A Si-for-Ga substitution (site 1 of 2) in Al1 Ga3 P4 (C222_1, No. 20) (site fraction 1/12) was studied in HSE06 (remark: doubtful: it includes the strain energy of another functional's geometry), where its ΔE_sub equals 1.81 eV.

Within HISS, a neutral Se-on-S antisite in a sheet of P1 S2 Se1 Zn1 (30-atom host supercell) is found to have a calculated widest gap in the density of states around E_F of 3.490 eV and a calculated HOMO-LUMO energy gap ΔE_HL of 3.490 eV.